Task: estimate the PBEsol result for P replacing Al at the coincidence-site interface joining the (111) face of Al3Sc to the Si-terminated (111) face of 3C-SiC (one solute atom per 1.16 nm², matched at 4:13 surface cells, rotated by 13.9°, SiC strained by 4.1% and 4.1%) (remark: the same calculation in r2SCAN missed its lab check; an idealized interface, with no sites tried inside the SiC; the conductor would break within itself first).
Answer: Rice-Wang strengthening energy per solute atom (positive = strengthening, negative = embrittling), solute remaining on the Al3Sc surface -0.29 eV

Task: estimate the rev-vdW-DF2//r2SCAN+rVV10 result for the reaction O-H* + O-Mg(C5H5)* → (O)2Mg* + CpH (later ligand exchange; following O-H* + MgCp2 → O-Mg(C5H5)* + CpH; the grafted Mg is bonded to one O and one OH of the surface) on amorphous InGaZnO4 with 6.9 OH per nm² (1.16 nm² cell) (remark: r2SCAN+rVV10 missed its lab check on barriers; may be largely strain; one patch of a glass that a learned potential made; the path ends above the lowest product, and the step's own rise may be far lower).
Answer: overall barrier height, largest energy difference between any state and a later, higher one, counting desorption 0.87 eV

Task: estimate the r2SCAN result for an Y–H defect pair (Y_Ge–H_i) in α-quartz GeO2 (P3121) (charge 0, C1 symmetry, local vibrational mode: the 2nd highest of 4, a bend or wag of H across its bond to O).
Answer: fractional contribution of the defect's hydrogen atom to the kinetic energy of the mode 0.91, mode kinetic energy fraction on O at 0.98 Å from the defect's H 0.07 and tilt of the defect H atom's oscillation direction away from the c-axis 71 degrees

Q: What does TASK on r2SCAN geometries give for the F-43m InSb host with cadmium incorporated at 3.12% of the indium lattice positions (4.5×10²⁰ cm⁻³) (periodic array of neutral dopants, at the undoped r2SCAN+rVV10 lattice, no spin-orbit coupling) (remark: not checked against measurements)?
A: The E_VBM − EF is 0.205 eV and the εc − εF is 0.615 eV.

Task: estimate the r2SCAN+rVV10 on rev-vdW-DF2 geometries result for an ordered monolayer of the thiol C7H8S (R-SH → RS* + H*, R = benzyl, H* on a surface anion) on bare w-ZnO(10-10) (2.98 molecules per nm², 1 per cell) (remark: not checked against measurements).
Answer: energy change per molecule on reaction of the gas with the uncoated surface (negative if energy is released) -2.49 eV

Task: estimate the rev-vdW-DF2 result for SiHBr3 adsorbed on Si-terminated ZrSi2(021) (axes c < a < b).
Answer: d(H_ads–Zr_surf), shortest 2.26 Å, length of the Br–Si bond in the adsorbed state 2.21 Å and length of the Si–H bond in the adsorbed state 1.50 Å

Q: What does r2SCAN ΔSCF on r2SCAN+rVV10 geometries give for a C atom (in C4H12N2Zr; bonded to 3 H and N; one of 4 alike) of the adsorbed product of the step O-H* + O-Zr(NMe2)3* → (O)2Zr(NMe2)2* + HNMe2 (earlier: Zr(NMe2)4 binds at O-H and loses NMe2 as HNMe2) on hydroxylated m-HfO2(-111) with terminal and bridging OH coverages of 2.3 and 2.3 nm⁻² (coverage 0.76 per nm²) (remark: its lab check passed, but had no case like this; the product may have lower forms)?
A: The C 1s BE (vs. E_vac of the adsorbate-free surface, one-point calibration to experiment) is 290.49 eV.

Task: estimate the r2SCAN+rVV10 result for the reaction O-H* + ZrBr4 → O-ZrBr3* + HBr (first ligand exchange) on hydroxylated m-ZrO2(-111) (4.5 bridging OH nm⁻²) (1.33 nm² cell).
Answer: d(Zr-O) of the new bond, product 2.12 Å

Task: estimate the ωB97M-V/SMD//B3LYP-D4 result for the aqueous cleavage of the Si-Si bond of SiH(OSiH3)(SiH3)-SiH3 (a cluster model of silicon's native oxide) by F⁻ with NH4⁺ (3 further explicit waters, etchant at 1 mol/L, its parts already together, associative path) (remark: this method missed its lab check).
Answer: Gibbs free energy of the reactant complex relative to the separated reactants at 25 °C 15.2 kJ/mol, G(first intermediate, adduct) − G(separated reactants) at 25 °C 27.1 kJ/mol, ΔG of the second intermediate vs. separated reactants (bond broken, new group bound to the center, 25 °C) 60.2 kJ/mol, G(TS3, 2 H transfers) − ΣG(isolated reactants) at 25 °C 73.1 kJ/mol and Gibbs free energy change from the separated reactants to the product complex at 25 °C -75.0 kJ/mol

Task: estimate the HSE06 result for Ca on Ga's site next to Cd on Ga's site in wurtzite GaN (P63mc) (charge -1, spin 1/2, about Cs symmetry, nucleus: Ca with 4 N at 2.21 to 2.25 Å, part of the defect, 2.24 Å from the atom with the most spin) (remark: the isotropic part lacks core polarization).
Answer: smallest-magnitude principal value of the ⁴³Ca hyperfine tensor -8.19 MHz, middle principal ⁴³Ca hyperfine interaction constant by absolute value -8.30 MHz and principal ⁴³Ca hyperfine coupling largest in magnitude -25.0 MHz

Q: What does r2SCAN with a full core hole give for an O atom (neighbours Ga at 1.85 Å (which has 4 O), Ga at 1.87 Å (4 O), Ga at 1.95 Å (5 O); 3.12 Å from the defect) at an O vacancy (charge 0; the missing O was bonded to 3 Ga; nearest metals Ga at 1.6 Å, Ga at 1.7 Å, Ga at 1.8 Å, Ga at 3.2 Å and Ga at 3.4 Å) in amorphous Ga2O3 (1 eV broadening, energy scale calibrated to ZnO's measured peak) (remark: such values missed their lab check; a learned potential made the glass)?
A: The E_onset (O K-edge, σ = 0.25 Mb) is 532.66 eV, the O K-edge absorption centroid position in the 528–548 eV window is 539.13 eV, the location of the 1st of 4 maxima in the O K-edge absorption cross-section is 534.3 eV, the position of the 2nd of 4 oxygen K-edge absorption peaks is 536.6 eV, the O K-edge XANES peak position (peak 3 of 4) is 540.1 eV and the location of the 4th of 4 maxima in the O K-edge absorption cross-section is 546.3 eV.

Q: What does PBEsol in Quantum ESPRESSO on r2SCAN+rVV10 geometries give for an orthorhombic (Pca2_1) Hf0.5Zr0.5O2(001) ferroelectric capacitor with N-terminated MoN(0001) electrodes at zero bias (8 cation planes thick, ordered alloy, NiAs-type MoN strained to fit the film, abrupt single-domain model, polarization counted from cubic fluorite) (remark: the same calculation in HSE06 missed its lab check; the electrode is strained by up to 8.1%; an electrode reconstructed)?
A: The depth of the valence-band maximum below the electrode Fermi level (P toward the interface) is 1.24 eV.

Task: estimate the PBEsol ΔSCF on r2SCAN+rVV10 geometries result for an O atom (bonded to C; one of 2 alike) of intact adsorbed CoCp(CO)2 on p(2×2) asymmetric-dimer reconstruction of clean Ge(100) (coverage 0.78 per nm²) (remark: its lab check passed, but had no case like this; less sure, as electrons probably drifted into a level that the hole pulls down).
Answer: O 1s BE (vs. E_vac of the adsorbate-free surface, one-point calibration to experiment) 538.62 eV

Q: What does PBE0-D3(BJ)/SMD//B3LYP-D4 give for aqueous HF cleavage of the Si-O bond of Si(CH3)2-O in the ring cluster Si(CH3)2O(SiH2O)3 (model of a low-k organosilicate dielectric) (3 further explicit waters, etchant at 1 mol/L, associative path) (remark: this method missed its lab check; the change with temperature is unreliable)?
A: The per-bond log10 TST rate (rate in s⁻¹) for 1 M etchant at T = 80 °C is -3.4.

Task: estimate the DD-PBE0 on HSE06 geometries result for Hf on Al's site next to Zn on Al's site in wurtzite AlN (P63mc) (charge -1, spin 1/2, about Cs symmetry, nucleus: Al with 4 N at 1.87 to 1.91 Å, 3.26 Å from the atom with the most spin) (remark: the isotropic part lacks core polarization).
Answer: ²⁷Al isotropic hyperfine coupling constant 36.5 MHz and b(²⁷Al) = (A∥ − A_iso)/2 1.85 MHz

Task: estimate the ωB97M-V/SMD//B3LYP-D4 with no outer waters and a literature proton hydration energy result for the aqueous equilibrium [Ba(C2H5O7P2)(H2O)6]⁻ ⇌ [Ba(C2H4O7P2)(H2O)4]²⁻ + 2 H2O + H⁺ (ligand, in any protonation state: 1-hydroxyethane-1,1-diphosphonate) (remark: this method missed its lab check; the method's mean absolute error on like measurements is 4.1 log units).
Answer: acid dissociation constant (pKa) at 25 °C 11.2 and standard Gibbs free energy of reaction at 25 °C 63.9 kJ/mol